CsThCuPo3 [Pnma] by r²SCAN+rVV10 → bulk modulus 20 GPa
orthorhombic RhCo2 [Cmcm], (010) face by r2SCAN → work function 4.76 eV
tetragonal ZnAu2Ti2 [I4/mmm], (001) face, slab: large by r2SCAN → adsorption energy of H by r2SCAN -0.25 eV, adsorption energy of OH by r2SCAN -0.42 eV, adsorption energy of H less that of OH by r2SCAN 0.17 eV
orthorhombic Ti2ZrN3 [Immm], (010) face by r2SCAN → surface energy 1.46 J/m2